Computed values

Task: estimate the r2SCAN meta-GGA result for the gallium nitride GaN in F-43m (in tension along [110], other stresses relaxed).
Answer: true stress σ at a tensile strain of 1% 2.91 GPa, true stress σ at a tensile strain of 2.5% 7.01 GPa, true stress σ at a tensile strain of 5% 13.0 GPa, true stress σ at a tensile strain of 7.5% 18.3 GPa, true stress σ at a tensile strain of 10% 22.7 GPa and true stress σ at a tensile strain of 12.5% 26.4 GPa